Calculated properties

We ran HSE06 on the point defect In_{Ag}^0 in cubic In2Ag [Fm-3m] (simulation box of 24 atoms) (remark: doubtful) and found that its DOS within ~0.4 eV of E_F is 0.347 states/eV per atom.
We ran HSE06 on BaScAuTe3 [Cmcm] and found that its calculated widest DOS gap near the Fermi level E_F is 0.910 eV and its calculated E_LUMO − E_HOMO is 0.910 eV.